Calculated properties

monoclinic C₅FeO₅ (space group C2/c, #15) / HSE06 / electron effective mass 3.50 m₀
Hg2SnSiP4 (space group I-4), on the lattice of Hg2GeSiP4 / PET-OMAD-S+D3(BJ) (machine-learned potential) / modulus of rigidity (Hill average) 28.98 GPa / isotropic Young's modulus in the Voigt–Reuss–Hill (VRH) scheme 79.79 GPa / elastic constant C11 137.8 GPa / elastic constant C12 95.34 GPa / elastic constant C13 96.40 GPa / elastic constant C33 122.1 GPa
Nb2Co8NiTa (space group P3m1) / SevenNet-0 (machine-learned potential) (remark: without LO-TO splitting) / maximum zone-center phonon frequency (no LO-TO splitting) 336 cm^-1
ZnP2 (space group R3m) / optPBE-vdW (remark: without LO-TO splitting) / maximum zone-center phonon frequency (no LO-TO splitting) 372 cm^-1
C6H8N2 (space group P21/c), at 4.5 GPa / HSE06+D3(BJ) / calculated bandgap energy 3.65 eV
cubic Ta₅Nb₃ (space group Im3̄m, #229) / PBEsol / polycrystalline P-wave velocity 4.443 km/s / transverse wave speed cT in a polycrystalline solid 2.031 km/s / θD^el 262.0 K
rhombohedral Sr₄P₂ClI (space group R3̄m, #166) / PET-MAD-S 1.6 (machine-learned potential) / V/N 32.4 Å^3/atom
rhombohedral MnNi₂Zn (space group R3̄m, #166), in the MnIr₂Zn lattice / r2SCAN / calculated bandgap energy 0.00 eV
CO2 (space group Pbcn), -1.5% biaxial strain in the (100) plane / HSE06+D3 / calculated minimum direct band gap 8.369 eV
triclinic C₄H₆N₂O₄ (space group P1̄, #2), 3 GPa / TASK (remark: doubtful) / directionally averaged hole effective mass (harmonic mean) 2.987 m₀
monoclinic Au₂Al₂S₃Te (space group C2, #5) / PET-OMat-S (machine-learned potential) (remark: without LO-TO splitting) / maximum zone-center phonon frequency (no LO-TO splitting) 421 cm^-1
monoclinic SnGaF₅ (space group C2/c, #15) / r2SCAN (remark: doubtful: it includes the strain energy of another functional's geometry) / E_f -2.66 eV per atom
monoclinic CrWN₂ (space group Cm, #8), biaxially strained by -1.5% in the (001) plane / LDA / net magnetic moment μ 0.00 μB/atom
rhombohedral Ag₃Cu₃Sn₂ (space group R3m, #160) / PET-MAD-S 1.6 (machine-learned potential) / V/N 16.5 Å^3/atom
rhombohedral NiVF₆ (space group R3̄, #148) / PBEsol (remark: not the ground state) / V/N 11.9 Å^3/atom
orthorhombic Fe₂Ni (space group Immm, #71), biaxially strained by +1% in the (010) plane / r2SCAN (remark: doubtful: it relaxed to a cell whose proportions differ from the given one's by over 8%) / V/N 11.6 Å^3/atom